{"formula": "trigonal Ba2PdZn6", "sg": "P-3m1, no. 164", "xc": "r2SCAN", "magnitude of the Pd quadrupole coupling constant [MHz]": 14.1, "highest Pd NQR frequency [MHz]": 4.22, "EFG tensor eigenvalue V_zz for Zn [×10²¹ V/m²]": -4.27, "zinc electric field gradient (EFG) asymmetry parameter": 0.11, "magnitude of the Zn quadrupole coupling constant [MHz]": 12.6, "highest Zn NQR frequency [MHz]": 3.77}
{"formula": "CsTmS2", "sg": "P63/mmc", "xc": "r²SCAN+rVV10", "magnitude of the S quadrupole coupling constant [MHz]": 0.543, "highest S NQR frequency [MHz]": 0.271}
{"formula": "NaLiZn2Br6", "sg": "C2/c", "xc": "r²SCAN+rVV10", "magnitude of the Li quadrupole coupling constant [MHz]": 0.085, "highest Li NQR frequency [MHz]": 0.043, "EFG tensor eigenvalue V_zz for Zn [×10²¹ V/m²]": -2.44, "zinc electric field gradient (EFG) asymmetry parameter": 0.77, "magnitude of the Zn quadrupole coupling constant [MHz]": 7.19, "highest Zn NQR frequency [MHz]": 1.97}
{"formula": "Nb2MoRh9", "sg": "P4/mmm", "xc": "r2SCAN", "magnitude of the Mo quadrupole coupling constant [MHz]": 0.148, "highest Mo NQR frequency [MHz]": 0.044}
{"formula": "Nb2Ge", "sg": "I4/mcm", "xc": "r2SCAN", "magnitude of the Ge quadrupole coupling constant [MHz]": 61.9, "highest Ge NQR frequency [MHz]": 10.3}
{"formula": "monoclinic SrRu2O8", "sg": "C2/c, no. 15", "xc": "r2SCAN", "magnitude of the Ru quadrupole coupling constant [MHz]": 35.8, "highest Ru NQR frequency [MHz]": 9.96}
{"formula": "C6H6ClNO2", "sg": "P21/c", "xc": "r²SCAN+rVV10", "magnitude of the Cl quadrupole coupling constant [MHz]": 70.9, "highest Cl NQR frequency [MHz]": 35.5}
{"formula": "MgMnV(PO4)2F2", "sg": "P-1", "xc": "r²SCAN+U", "magnitude of the Mn quadrupole coupling constant [MHz]": 47.7, "highest Mn NQR frequency [MHz]": 14.2, "EFG tensor eigenvalue V_zz for V [×10²¹ V/m²]": -2.87, "vanadium electric field gradient (EFG) asymmetry parameter": 0.38, "magnitude of the V quadrupole coupling constant [MHz]": 3.60, "highest V NQR frequency [MHz]": 0.761}
{"formula": "MgMnRu2C", "sg": "P4/mmm", "xc": "r2SCAN", "magnitude of the Mn quadrupole coupling constant [MHz]": 80.9, "highest Mn NQR frequency [MHz]": 23.8, "EFG tensor eigenvalue V_zz for Ru [×10²¹ V/m²]": 9.73, "ruthenium electric field gradient (EFG) asymmetry parameter": 0.82, "magnitude of the Ru quadrupole coupling constant [MHz]": 108, "highest Ru NQR frequency [MHz]": 29.5}
{"formula": "monoclinic KInSiSe2S", "sg": "C2/m, no. 12", "xc": "r²SCAN+rVV10", "magnitude of the In quadrupole coupling constant [MHz]": 135, "highest In NQR frequency [MHz]": 22.5, "EFG tensor eigenvalue V_zz for Si [×10²¹ V/m²]": 1.91, "silicon electric field gradient (EFG) asymmetry parameter": 0.71, "EFG tensor eigenvalue V_zz for S [×10²¹ V/m²]": -11.3, "sulfur electric field gradient (EFG) asymmetry parameter": 0.70}
{"formula": "Y6In2Al", "sg": "P-62m", "xc": "r2SCAN", "magnitude of the Al quadrupole coupling constant [MHz]": 1.93, "highest Al NQR frequency [MHz]": 0.579}
{"formula": "Pd2Cu", "sg": "I4/mmm", "xc": "r2SCAN", "magnitude of the Cu quadrupole coupling constant [MHz]": 3.98, "highest Cu NQR frequency [MHz]": 1.99}